RPBE predicts that a (11$\bar{2}$0) slab of MgNi$_{3}$Ga$_{2}$ (P$\bar{3}$m1) has a RPBE-calculated adsorption energy E$_{ads}$ for CH$_{3}$ of 0.98 eV. RPBE gives a (111) slab of half-Heusler MgPtSb a RPBE-calculated adsorption energy E$_{ads}$ for CH$_{3}$ of 0.59 eV. RPBE predicts that the (110) surface of Pr3Pt3Sb4 (I-43d) has a RPBE-calculated adsorption energy E$_{ads}$ for CH$_{3}$ of 0.83 eV. RPBE gives a (0001) slab of Ta$_{4}$Pt$_{3}$Te$_{6}$S$_{8}$ (P$\bar{3}$) a RPBE-calculated adsorption energy E$_{ads}$ for CH$_{3}$ of 0.62 eV.